First-principles data

Within r²SCAN on r²SCAN+rVV10 geometries, a Pca2_1 HfO₂ (011) slab in vacuum (8 cation layers) (polar axis c, with 2 × (O replaced by 2 F) on each face per 37 Å² cell) (remark: not checked against measurements) is found to have an energy of the crystal that it was cut from relative to the bulk monoclinic (P21/c) phase of 61.7 meV per cation and a vacuum level at the polarization's positive face minus that at its negative face of -1.94 eV.

a freestanding (110)-oriented tetragonal Hf₀.₅Zr₀.₅O₂ (P42/nmc) thin film with a thickness of 6 cation layers (indexed on a 3.6 × 3.6 × 5.2 Å cell, Hf and Zr in alternate planes, 2×1 cell, bare, held to its symmetry) was studied in LDA on r²SCAN+rVV10 geometries (remark: not checked against measurements), where its energy of the crystal that it was cut from relative to the bulk monoclinic (P21/c) phase equals 84.7 meV per cation.